DFT results

compound, symmetry, system, functional, ruthenium isomer shift referenced to metallic ruthenium [mm/s], Ru quadrupole interaction eQV_zz [mm/s], electric field gradient V_zz at Ru [×10²¹ V/m²], η of the EFG at Ru
Sc12RuAl3, P4/mmm, 99Ru Mössbauer spectrum, r²SCAN, 0.03, 0.62, 7.95, 0.00